First-principles data

Task: estimate the HSE06 with spin–orbit coupling result for the AlAs/ZnSe heterojunction, coherently strained to (110)-oriented Ge (remark: this method failed a lab check: barrier for electrons).
Answer: electron barrier from the first layer into the second -0.171 eV

Q: What does HSE06 with spin–orbit coupling give for the Hg$_{0.625}$Zn$_{0.375}$Se$_{0.0625}$Te$_{0.9375}$/CdS$_{1-x}$Te$_x$ (x = 0.625) heterojunction, coherently strained to (110)-oriented CdS$_{0.375}$Te$_{0.625}$?
A: The electron barrier from the first layer into the second is 0.251 eV, the hole barrier from the first layer into the second is 0.593 eV, the calculated first layer's gap is 0.362 eV and the calculated second layer's gap is 1.206 eV.

Task: estimate the a dielectric-dependent hybrid with spin–orbit coupling result for the β-(In$_x$Ga$_{1-x}$)$_2$O$_3$ (x = 0.125)/β-(Al$_x$In$_{1-x}$)$_2$O$_3$ (x = 0.75) heterojunction, coherently strained to (−201)-oriented β-Al$_{1.5}$In$_{0.5}$O$_3$.
Answer: electron barrier from the first layer into the second 1.038 eV, calculated first layer's gap 4.863 eV and calculated second layer's gap 6.111 eV

Task: estimate the HSE06 with spin–orbit coupling result for the InP/In$_x$Al$_{1-x}$As (x = 0.5625) heterojunction, coherently strained to (001)-oriented InP.
Answer: electron barrier from the first layer into the second 0.140 eV, hole barrier from the first layer into the second -0.231 eV, calculated first layer's gap 1.384 eV and calculated second layer's gap 1.293 eV

Q: What does HSE06 with spin–orbit coupling give for the GaAs/AlAs$_{0.25}$P$_{0.5}$Sb$_{0.25}$ heterojunction, coherently strained to (001)-oriented GaAs?
A: The electron barrier from the first layer into the second is -0.037 eV, the hole barrier from the first layer into the second is 0.293 eV, the calculated first layer's gap is 1.304 eV and the calculated second layer's gap is 1.560 eV.

Q: What does HSE06 with spin–orbit coupling give for the Al$_{0.875}$Ga$_{0.125}$As$_{0.3125}$P$_{0.6875}$/GaP heterojunction, coherently strained to (001)-oriented GaP?
A: The electron barrier from the first layer into the second is 0.517 eV, the hole barrier from the first layer into the second is -0.243 eV, the calculated first layer's gap is 1.944 eV and the calculated second layer's gap is 2.218 eV.

Q: What does HSE06 with spin–orbit coupling give for the Zn$_{0.875}$Mg$_{0.125}$S$_{0.3125}$Se$_{0.6875}$/ZnS$_{0.1875}$Se$_{0.5625}$Te$_{0.25}$ heterojunction, coherently strained to (001)-oriented GaAs?
A: The electron barrier from the first layer into the second is -0.004 eV, the hole barrier from the first layer into the second is -0.616 eV, the calculated first layer's gap is 2.591 eV and the calculated second layer's gap is 1.971 eV.

Q: What does a dielectric-dependent hybrid with spin–orbit coupling give for the La$_x$Bi$_{1-x}$AlO$_3$ (x = 0.5)/LaAlO$_3$ heterojunction, coherently strained to (001)-oriented La$_{0.5}$Bi$_{0.5}$AlO$_3$ (remark: this method failed a lab check: barrier for electrons)?
A: The electron barrier from the first layer into the second is 1.162 eV.

Q: What does a dielectric-dependent hybrid with spin–orbit coupling give for the Ba$_{0.5}$Sr$_{0.5}$Zr$_{0.25}$Ge$_{0.75}$O$_3$/NaTaO$_3$ heterojunction, coherently strained to (001)-oriented Ba$_{0.5}$Sr$_{0.5}$Zr$_{0.25}$Ge$_{0.75}$O$_3$ (remark: this method failed a lab check: barrier for electrons)?
A: The electron barrier from the first layer into the second is -0.271 eV.

Task: estimate the HSE06 with spin–orbit coupling result for the In$_x$Ga$_{1-x}$As (x = 0.375)/In$_{0.75}$Al$_{0.25}$As$_{0.0625}$P$_{0.9375}$ heterojunction, coherently strained to (001)-oriented InP.
Answer: electron barrier from the first layer into the second 0.600 eV, hole barrier from the first layer into the second 0.510 eV, calculated first layer's gap 0.602 eV and calculated second layer's gap 1.712 eV

Task: estimate the HSE06 with spin–orbit coupling result for the AlAs$_{1-x}$Sb$_x$ (x = 0.25)/In$_{0.125}$Al$_{0.875}$As$_{0.375}$Sb$_{0.625}$ heterojunction, coherently strained to (001)-oriented In$_{0.5}$Al$_{0.5}$As.
Answer: electron barrier from the first layer into the second 0.222 eV, hole barrier from the first layer into the second -0.409 eV, calculated first layer's gap 1.512 eV and calculated second layer's gap 1.325 eV

Task: estimate the HSE06 with spin–orbit coupling result for Ge/Si0.8125Ge0.1875 on Si0.21875Ge0.78125(001).
Answer: electron barrier from the first layer into the second -0.592 eV, hole barrier from the first layer into the second 0.546 eV, calculated first layer's gap 0.708 eV and calculated second layer's gap 0.662 eV

Q: What does HSE06 with spin–orbit coupling give for the GaAs$_{1-x}$Sb$_x$ (x = 0.3125)/In$_x$Al$_{1-x}$As (x = 0.3125) heterojunction, coherently strained to (001)-oriented InP?
A: The electron barrier from the first layer into the second is 0.446 eV, the hole barrier from the first layer into the second is 0.635 eV, the calculated first layer's gap is 0.628 eV and the calculated second layer's gap is 1.709 eV.

Q: What does HSE06 with spin–orbit coupling give for the In$_x$Ga$_{1-x}$As (x = 0.8125)/InP heterojunction, coherently strained to (001)-oriented InP?
A: The electron barrier from the first layer into the second is 0.429 eV, the hole barrier from the first layer into the second is 0.534 eV, the calculated first layer's gap is 0.421 eV and the calculated second layer's gap is 1.384 eV.

Q: What does HSE06 with spin–orbit coupling give for In0.8125Al0.1875P/Cd0.4375Mg0.5625Se on ZnSe0.375Te0.625(110) (remark: this method failed a lab check: barrier for electrons)?
A: The electron barrier from the first layer into the second is 0.126 eV.

Q: What does a dielectric-dependent hybrid with spin–orbit coupling give for the β-(Al$_x$Ga$_{1-x}$)$_2$O$_3$ (x = 0.375)/β-AlGaO$_3$ heterojunction, coherently strained to (001)-oriented β-Al$_{0.5}$Ga$_{1.5}$O$_3$?
A: The electron barrier from the first layer into the second is 0.272 eV, the calculated first layer's gap is 5.868 eV and the calculated second layer's gap is 6.190 eV.